When the etch step (*O)3Si(OCH3) + HCl(g) → (*O)2SiCl(OCH3) + *OH (HCl breaking the Si-O back bond) on α-cristobalite SiO2(101) with 4.9 OCH3 per nm² (1.63 nm² cell) is calculated with RPBE//r²SCAN+rVV10 (remark: r2SCAN+rVV10 missed its lab check on barriers), the intrinsic activation barrier (referenced to the adsorbed reactants) is 1.92 eV, the E(TS) − E(separated reactants) is 1.92 eV, the reverse activation barrier is -0.10 eV and the overall energy barrier (largest rise from any state to a later one) is 2.02 eV.
When a pair made of Ta substituting for Hf and Mg substituting for Hf (Ta_Hf–Mg_Hf) in ferroelectric orthorhombic HfO2 (charge 0, spin 1/2, about C1 symmetry) is calculated with HSE06 (remark: this charge is never the stable one; the electron may be partly the host's own), the total spin population on the Hf atoms is -0.03 electrons, the total spin population on the Mg atoms is -0.01 electrons, the total spin population on the O atoms is 1.03 electrons and the total spin population on the Ta atoms is 0.00 electrons.